Calculated properties

CuB0.75Ga0.25S2 (I-42d), random solid solution; HSE06; calculated band gap 2.85 eV
CaGe3S4 (Pm); r2SCAN+rVV10; calculated band gap 0.83 eV
CdS0.629Te0.371 (F-43m), random solid solution; HSE06; calculated band gap 1.63 eV
La0.625Y0.375ScO3 (Pnma), random alloy; HSE06; calculated band gap 5.95 eV
Sc5TaN6 (C2/m); r²SCAN; calculated band gap 0.00 eV
Ba3NiNb2O9 (P-3m1); r2SCAN+U; calculated band gap 3.35 eV
NiTaSbO6 (P4_2/mnm), random solid solution; HSE06; calculated band gap 4.17 eV
orthorhombic MoO3; r2SCAN+rVV10; calculated band gap 2.32 eV [experimental value: band gap = 2.9 eV]